Within r2SCAN meta-GGA, B1 silicon carbide (remark: doubtful: it includes the strain energy of another functional's geometry) is found to have an energy relative to the P63mc structure of 855.6 meV/atom.